Computed values

When NaAuBaTeSe (P2) (-2.4% uniaxial strain along [010], other dimensions held) is calculated with DFT (PBEsol), the calculated band gap is 1.8 eV.

When Pd2GaSi (P4/mmm) is calculated with DFT (PBEsol), the lowest optical phonon at the zone centre (negative if imaginary) is 70.56 cm⁻¹, the resistivity from phonons at 300 K (in the basal plane) is 17.44 μΩ cm, the resistivity from phonons at 300 K (along c) is 19.77 μΩ cm, the electron-phonon coupling constant λ is 0.617 and the electrons' mean free path at 300 K is 5.947 nm.

We ran HSE06 hybrid DFT on Ta3N (P-6m2) and found that its volume is 15 Å³ per atom.

We ran DD-RSH-CAM on BeHgZn2S4 (R3m) (+0.75% uniaxial strain along [1-100]) and found that its calculated smallest direct gap is 2.465 eV.

We ran SevenNet-0 (machine-learned potential) on MgHfIrAl (F-43m) and found that its formation energy is -0.5 eV per atom.

When NbVB2 (Amm2) is calculated with HSE06 hybrid DFT, the transverse speed of sound in a polycrystal is 5.781 km/s and the elastic Debye temperature is 877.8 K.

When ordered ZnS0.25Se0.5Te0.25 (P-4m2) is calculated with DFT (PBEsol) (remark: without LO-TO splitting), the highest zone-center phonon is 285 cm⁻¹.

We ran HSE06 hybrid DFT on Ta5Mo (P4/mmm) and found that its volume is 18 Å³ per atom.

When Ga4NP2Sb (P3m1) is calculated with HISS (remark: without LO-TO splitting), the highest zone-center phonon is 644 cm⁻¹.

When ScInGaN3 (P3m1) is calculated with r2SCAN meta-GGA, the hole mass (harmonic mean over directions) is 0.655 m_e.

When ZnInF5 (C2/c) is calculated with r2SCAN meta-GGA, the formation energy is -2.7 eV per atom.

When Cd5HgSe3Te3 (P3m1) is calculated with PET-MAD-S 1.6+D3(BJ) (machine-learned potential), the elastic constant C44 is 7.01 GPa, the Poisson's ratio (Hill average) is 0.391, the longitudinal speed of sound in a polycrystal is 3.067 km/s, the transverse speed of sound in a polycrystal is 1.298 km/s and the elastic Debye temperature is 138.3 K.

We ran HSE03 on Mn2Rh2BiSb (P-4m2) and found that its calculated band gap is 0.0 eV.

When ordered Sn0.5Ge0.5Se0.75Te0.25 (Pm) is calculated with r²SCAN+rVV10 (remark: without LO-TO splitting), the highest zone-center phonon is 213 cm⁻¹.

We ran HSE06 hybrid DFT on Sr2STe (R-3m) and found that its calculated smallest direct gap is 3.036 eV.

We ran DD-RSH-CAM on 2H-WS2 (P63/mmc) and found that its calculated band gap is 1.6 eV. Experiment gives WS2 (P63/mmc) a band gap of 1.4 eV (indirect, bulk).

We ran DFT (PBEsol) on Ge5C3 (P-4m2) and found that its density of states within about 0.2 eV of the Fermi level is 0.247 states/eV per atom.

When In3N2As (P3m1) is calculated with DFT (PBEsol) (remark: without LO-TO splitting), the highest zone-center phonon is 523 cm⁻¹.

We ran revM11 on AsSeCl (P3m1) (+1.5% biaxial strain in the (0001) plane) and found that its calculated band gap is 5.8 eV.

We ran DFT-LDA on YCuSe2 (P3m1) and found that its formation energy is -1.2 eV per atom.

When HfSi3CGe3 (Pmm2) is calculated with r2SCAN meta-GGA, the density is 5.236 g/cm³, the mean distance to the nearest neighbour is 2.182 Å, the lattice constant a is 3.875 Å, the lattice constant b is 7.306 Å, the lattice constant c is 5.518 Å and the mean distance from the Hf site to its 4 nearest neighbours is 2.421 Å.

When YLu2Cd3 (P-3m1) is calculated with DFT-LDA, the calculated band gap is 0.0 eV.

When NaInH4 (Cmcm) is calculated with DD-RSH-CAM, the calculated band gap is 6.8 eV.

When Ta8Co2SiGe (P422) is calculated with DFT (PBEsol), the bulk modulus is 231 GPa.

We ran HSE06 hybrid DFT on WSe3 (tungsten triselenide) (Pbcm) and found that its formation energy is 0.1 eV per atom.

We ran HSE06 hybrid DFT on Na2Ca2SbBi (P4mm) (remark: without LO-TO splitting) and found that its highest zone-center phonon is 208 cm⁻¹.

We ran DFT (PBEsol) on Cs2Na3LiBiAs (Pm) and found that its bulk modulus is 13 GPa.

When SrMgAsBr (P4/nmm) is calculated with DFT (PBEsol), the calculated band gap is 1.5 eV.

We ran DFT (PBEsol) on IrRh5Ni3 (P31m) and found that its spin polarisation near the Fermi level is -12.47 %, its shear modulus (Hill average) is 148.1 GPa, its Young's modulus (Hill average) is 377.2 GPa, its elastic constant C11 is 511.6 GPa, its elastic constant C12 is 186.0 GPa and its elastic constant C13 is 151.9 GPa.

We ran r²SCAN+rVV10 on Hf2Mo2SSe5Te2 (Pm) and found that its formation energy is -0.9 eV per atom.

When SnB2ZrS3O3 (P1) is calculated with r²SCAN+rVV10, the volume is 17 Å³ per atom.

When ordered Mg0.25Zn0.75Se (R3m) is calculated with HISS+SOC, the calculated band gap is 2.9 eV.